Computed values

mBEEF predicts that TiAl (titanium aluminide) [No. 123] (at the lattice parameters of MnAl) has a density of states within about 0.2 eV of the Fermi level of 0.801 states/eV per atom and a mean Fermi velocity of 3.521 10⁵ m/s.

DFT (PBEsol) gives InLaMg$_{2}$Si [No. 107] a density of states within about 0.2 eV of the Fermi level of 0.573 states/eV per atom, a shear modulus (Hill average) of 29.26 GPa, a Young's modulus (Hill average) of 75.42 GPa, an elastic constant C11 of 86.97 GPa, an elastic constant C12 of 47.80 GPa and an elastic constant C13 of 46.25 GPa.

DFT (r2SCAN) predicts that FPdSe$_{2}$ [No. 20] has a density of states within about 0.2 eV of the Fermi level of 0.484 states/eV per atom.

HISS gives AlB2-type calcium disilicide (under 5 GPa) a density of states within about 0.2 eV of the Fermi level of 0.402 states/eV per atom and a mean Fermi velocity of 7.302 10⁵ m/s.

DFT (r2SCAN) gives Ag$_{8}$Al [No. 139] (biaxial ε$_{∥}$ = -1.5%, (110) plane) a density of states within about 0.2 eV of the Fermi level of 0.260 states/eV per atom, an energy relative to the unstrained cell of 2.288 meV/atom and a mean in-plane stress, positive in tension of -1.484 GPa.

DFT (r2SCAN) gives HfZrSbN [P-6m2] a density of states within about 0.2 eV of the Fermi level of 0.385 states/eV per atom.

DFT (PBEsol) gives AsCNbTi [No. 187] a density of states within about 0.2 eV of the Fermi level of 0.318 states/eV per atom, a shear modulus (Hill average) of 129.2 GPa, a Young's modulus (Hill average) of 320.6 GPa, an elastic constant C11 of 331.7 GPa, an elastic constant C12 of 125.4 GPa and an elastic constant C13 of 147.3 GPa.

hybrid DFT (HSE06) gives Pd$_{5}$Sr [No. 191] a density of states within about 0.2 eV of the Fermi level of 0.617 states/eV per atom.

r2SCAN+rVV10 gives NiRuZr$_{4}$ [No. 97] a density of states within about 0.2 eV of the Fermi level of 1.204 states/eV per atom.

hybrid DFT (HSE06) predicts that Ba$_{2}$Bi$_{3}$PZn$_{4}$ [No. 21] (remark: doubtful) has a density of states within about 0.2 eV of the Fermi level of 0.209 states/eV per atom.

DFT (r2SCAN) predicts that Fe$_{2}$MnNi [No. 139] (+2% biaxial strain in (001), no Poisson relaxation) (remark: doubtful: it relaxed to a cell whose proportions differ from the given one's by over 8%) has a density of states within about 0.2 eV of the Fermi level of 0.780 states/eV per atom, a mean Fermi velocity of 3.620 10⁵ m/s, a spin polarisation near the Fermi level of -61.39 %, a largest spin moment on one atom of 3.610 μB, an energy relative to the unstrained cell of 10.71 meV/atom and a mean in-plane stress, positive in tension of 6.556 GPa.

DFT (PBEsol) predicts that Pt$_{4}$Ti$_{3}$ [No. 139] (at the lattice parameters of Ti$_{3}$Cu$_{4}$) has a density of states within about 0.2 eV of the Fermi level of 0.732 states/eV per atom.

hybrid DFT (HSE06) predicts that NiSi (nickel monosilicide) [No. 59] has a density of states within about 0.2 eV of the Fermi level of 0.202 states/eV per atom and a mean Fermi velocity of 7.481 10⁵ m/s.

hybrid DFT (HSE06) gives Rh$_{7}$Ru [No. 225] (remark: doubtful) a density of states within about 0.2 eV of the Fermi level of 0.859 states/eV per atom.

DFT (r2SCAN) gives Ge$_{2}$NiPdSi$_{2}$ [No. 166] a density of states within about 0.2 eV of the Fermi level of 0.332 states/eV per atom.

DFT (r2SCAN) predicts that Ca$_{2}$Pd$_{3}$Si [No. 166] (+2% biaxial strain in (11$\bar{2}$0), no Poisson relaxation) has a density of states within about 0.2 eV of the Fermi level of 0.277 states/eV per atom, an energy relative to the unstrained cell of 10.79 meV/atom and a mean in-plane stress, positive in tension of 4.468 GPa.

DFT (r2SCAN) gives Re3Si4 [I4/mmm] a density of states within about 0.2 eV of the Fermi level of 0.382 states/eV per atom.

DFT (r2SCAN) gives GdOSe$_{2}$Te [No. 129] a density of states within about 0.2 eV of the Fermi level of 0.128 states/eV per atom, a spin polarisation near the Fermi level of 0.49 % and a largest spin moment on one atom of 6.929 μB.

LDA+SOC predicts that HfPtSe$_{3}$Te [No. 156] has a density of states within about 0.2 eV of the Fermi level of 0.238 states/eV per atom.

rMS-RPBEl predicts that Cu$_{3}$Pd$_{4}$ [No. 146] has a density of states within about 0.2 eV of the Fermi level of 0.885 states/eV per atom.

optB88-vdW predicts that S$_{2}$Se$_{4}$Zr$_{3}$ [No. 156] (at the lattice parameters of Ti$_{3}$S$_{2}$Se$_{4}$) has a density of states within about 0.2 eV of the Fermi level of 0.173 states/eV per atom.

optB88-vdW predicts that Sr$_{2}$CuO$_{3}$ (distrontium cuprate) [No. 71] (biaxial ε$_{∥}$ = -2%, (010) plane) has a density of states within about 0.2 eV of the Fermi level of 0.114 states/eV per atom.

vdW-DF3-opt2 predicts that delafossite CoO$_{2}$Pt (under 5 GPa) has a density of states within about 0.2 eV of the Fermi level of 0.144 states/eV per atom.

DFT (LDA) predicts that HfN$_{2}$NbZr [No. 160] has a density of states within about 0.2 eV of the Fermi level of 0.351 states/eV per atom.